DFT results

LAK run on IrGe₂ in I4/mcm finished: density of states within about 0.2 eV of the Fermi level = 0.325 states/eV per atom, energy relative to the Fm-3m structure = 175.6 meV/atom
DFT-r2SCAN run on ZrAuAg₂ in Pmm2 finished: density of states within about 0.2 eV of the Fermi level = 0.571 states/eV per atom, mean Fermi velocity = 4.822 10⁵ m/s, Drude plasma energy (mean over directions) = 4.870 eV, resistivity times mean free path, ρλ (mean over directions) = 11.69 10⁻¹⁶ Ω m²
OFR2 run on Sc6Ga2N in Fm-3m finished: density of states within about 0.2 eV of the Fermi level = 0.933 states/eV per atom
HSEsol+SOC run on Au₃In₂Sn in R32 finished: density of states within about 0.2 eV of the Fermi level = 0.356 states/eV per atom
HSE12 run on perovskite SrFeO₃ finished: density of states within about 0.2 eV of the Fermi level = 0.072 states/eV per atom, spin polarisation near the Fermi level = 100 %, largest spin moment on one atom = 3.740 μB; vs lab value: ordered moment = 2.7 μB (perovskite, for Fe, 77 K, helical spin structure)
DFT-PBEsol run on NbSi₂C₃ in I-4m2 finished: density of states within about 0.2 eV of the Fermi level = 0.440 states/eV per atom, shear modulus (Hill average) = 77.84 GPa, Young's modulus (Hill average) = 207.4 GPa, elastic constant C11 = 384.8 GPa, elastic constant C12 = 72.07 GPa, elastic constant C13 = 157.3 GPa
DFT-HSE06 run on SrPd₂Sn₂ in I4/mmm finished: density of states within about 0.2 eV of the Fermi level = 0.445 states/eV per atom
TM run on NbWAsP in Imm2 finished: density of states within about 0.2 eV of the Fermi level = 0.412 states/eV per atom, mean Fermi velocity = 4.756 10⁵ m/s
DFT-HSE06 run on ordered Hf₀.₅Ti₀.₅Al in P4/mmm finished: density of states within about 0.2 eV of the Fermi level = 0.558 states/eV per atom, mean Fermi velocity = 5.336 10⁵ m/s
DFT-r2SCAN run on W₃IrPt₂ in P4/mmm (remark: doubtful: the average over energy may be far from the value at the Fermi level itself, and can even change the other way) finished: density of states within about 0.2 eV of the Fermi level = 0.638 states/eV per atom
SG4 run on V₂CAl in R-3m finished: density of states within about 0.2 eV of the Fermi level = 0.822 states/eV per atom, mean Fermi velocity = 2.485 10⁵ m/s
rVV10 run on Tl₄BiSb₃ in I4/mmm finished: density of states within about 0.2 eV of the Fermi level = 0.546 states/eV per atom
r2SCAN+D3(BJ) run on TiPtSSe₃ in P3m1 finished: density of states within about 0.2 eV of the Fermi level = 0.210 states/eV per atom
DFT (LDA) run on Ti₃Ga in Pm-3n finished: density of states within about 0.2 eV of the Fermi level = 1.204 states/eV per atom
HSEsol run on LaZr₂Ga₂ in I4/mmm finished: density of states within about 0.2 eV of the Fermi level = 0.957 states/eV per atom
SG4 run on HfTiWN₃ in I4mm (remark: doubtful) finished: density of states within about 0.2 eV of the Fermi level = 0.374 states/eV per atom
DFT-HSE06 run on AlInPBi in Pmm2 finished: density of states within about 0.2 eV of the Fermi level = 0.016 states/eV per atom, shear modulus (Hill average) = 29.02 GPa, Young's modulus (Hill average) = 74.21 GPa, Poisson's ratio (Hill average) = 0.279, longitudinal speed of sound in a polycrystal = 4.114 km/s, transverse speed of sound in a polycrystal = 2.279 km/s
rVV10 run on TiMo₂S₅Se in P3m1 finished: density of states within about 0.2 eV of the Fermi level = 0.248 states/eV per atom, shear modulus (Hill average) = 30.02 GPa, Young's modulus (Hill average) = 75.83 GPa, elastic constant C11 = 177.3 GPa, elastic constant C12 = 55.16 GPa, elastic constant C13 = 15.60 GPa
WC run on SrPt5 in P6/mmm, +1.2% biaxial strain in the (10-10) plane finished: density of states within about 0.2 eV of the Fermi level = 0.625 states/eV per atom, energy relative to the unstrained cell = 5.178 meV/atom, mean in-plane stress, positive in tension = 3.712 GPa
DFT (LDA) run on PbO₂ in I4₁/amd finished: density of states within about 0.2 eV of the Fermi level = 0.484 states/eV per atom
DFT-PBEsol run on Nb₃P₂ in P4/mbm finished: density of states within about 0.2 eV of the Fermi level = 0.655 states/eV per atom
optB88-vdW run on MgLaCu2 in Fm-3m, +1.2% biaxial strain in the (111) plane finished: density of states within about 0.2 eV of the Fermi level = 0.767 states/eV per atom, mean Fermi velocity = 4.075 10⁵ m/s, mean in-plane stress, positive in tension = 0.569 GPa
DFT (LDA) run on ScSbS₂ in C2/c finished: density of states within about 0.2 eV of the Fermi level = 0.166 states/eV per atom
DFT-PBEsol run on FeV in Pm-3m, -1% biaxial strain in the (001) plane finished: density of states within about 0.2 eV of the Fermi level = 1.348 states/eV per atom, mean Fermi velocity = 2.781 10⁵ m/s, spin polarisation near the Fermi level = 61.17 %, largest spin moment on one atom = 0.893 μB, energy relative to the unstrained cell = 1.375 meV/atom, mean in-plane stress, positive in tension = -2.000 GPa; vs lab value: unstrained FeV (Pm-3m): ordered moment = 0.9 μB (for Fe, ordered alloy, sublattice average, slight atomic disorder, neutron diffraction)
DFT-PBEsol run on LaAgMgAl4 in P4/mmm finished: density of states within about 0.2 eV of the Fermi level = 0.383 states/eV per atom, shear modulus (Hill average) = 43.97 GPa, Young's modulus (Hill average) = 108.4 GPa, elastic constant C11 = 130.1 GPa, elastic constant C12 = 20.40 GPa, elastic constant C13 = 40.73 GPa
DFT-r2SCAN run on TiAgB in Cmcm, -2.4% biaxial strain in the (100) plane finished: density of states within about 0.2 eV of the Fermi level = 0.340 states/eV per atom, mean in-plane stress, positive in tension = -7.157 GPa
MVS run on CrPtS₂ in R-3m finished: density of states within about 0.2 eV of the Fermi level = 0.753 states/eV per atom, mean Fermi velocity = 3.448 10⁵ m/s, spin polarisation near the Fermi level = 35.11 %, largest spin moment on one atom = 2.117 μB
DFT (LDA) run on Y3CoZn2 in P4/mmm finished: density of states within about 0.2 eV of the Fermi level = 0.911 states/eV per atom, largest spin moment on one atom = 0.000 μB
DFT-PBEsol run on BaCdAgGe₂ in I-4m2 finished: density of states within about 0.2 eV of the Fermi level = 0.271 states/eV per atom, shear modulus (Hill average) = 35.79 GPa, Young's modulus (Hill average) = 89.70 GPa, elastic constant C11 = 107.0 GPa, elastic constant C12 = 29.46 GPa, elastic constant C13 = 44.42 GPa
DFT-r2SCAN run on Ru2Ni in C2/c finished: density of states within about 0.2 eV of the Fermi level = 1.003 states/eV per atom, resistivity times mean free path, ρλ (mean over directions) = 9.764 10⁻¹⁶ Ω m²
r2SCAN+rVV10 run on Cu₃Sn in P6₃/mmc, +1.5% biaxial strain in the (11-20) plane (remark: doubtful) finished: density of states within about 0.2 eV of the Fermi level = 0.277 states/eV per atom
BEEF-vdW run on LaCuN in P4₂/mmc finished: density of states within about 0.2 eV of the Fermi level = 0.679 states/eV per atom